Simulation summary

GAM run on orthorhombic La₃As₂S [Immm, #71], (010) surface, 9.0 Å film finished: γ_surf = 0.49 J/m^2